{"formula": "scandium trialuminide (Al3Sc)", "sg": "No. 221", "case": "superlattice intrinsic stacking fault (SISF) on (111), 1/3[-1-12] shift, stretched by 3% perpendicular to the fault, work against the constant load included", "xc": "PBEsol on r²SCAN geometries", "remark": "the same calculation in r2SCAN missed its lab check", "fault energy [mJ/m²]": 249}
{"formula": "Ir", "sg": "Fm-3m", "case": "intrinsic stacking fault on (111), under 2% tensile biaxial strain in the plane", "xc": "PBEsol on r²SCAN geometries", "remark": "not checked against measurements", "fault energy [mJ/m²]": 332}
{"formula": "InP", "sg": "F-43m", "case": "inclusion of four hexagonally stacked layers on (111), both faces together", "xc": "HSE06 on r²SCAN geometries", "remark": "not checked against measurements", "fault energy [mJ/m²]": 35.7}
{"formula": "silicon carbide (SiC)", "sg": "No. 186", "case": "(5,3) triple Shockley-type stacking fault on the (0001) plane, 4H polytype, stacking in Zhdanov notation, counted towards the silicon face", "xc": "HSE06 on r²SCAN geometries", "remark": "not checked against measurements", "fault energy [mJ/m²]": 7.5}
{"formula": "aluminum antimonide (AlSb)", "sg": "No. 216", "case": "ISF lying in the (111) plane", "xc": "r²SCAN with an RPA correction", "fault energy [mJ/m²]": 28.7}
{"formula": "ZnS", "sg": "F-43m", "case": "antiphase boundary on (110), after sliding sideways from the ideal structure, under 2% compressive biaxial strain in the plane", "xc": "HSE06 on r²SCAN geometries", "remark": "not checked against measurements", "fault energy [mJ/m²]": 2700}
{"formula": "GaP", "sg": "F-43m", "case": "antiphase boundary on (110), after sliding sideways from the ideal structure, with 2×10²⁰ free electrons per cm³", "xc": "r2SCAN", "remark": "not checked against measurements", "fault energy [mJ/m²]": 572}
{"formula": "aluminum nitride (AlN)", "sg": "No. 186", "case": "(0001) I1 intrinsic stacking fault, 2% in-plane biaxial tension (strain)", "xc": "r2SCAN", "remark": "not checked against measurements", "fault energy [mJ/m²]": 140}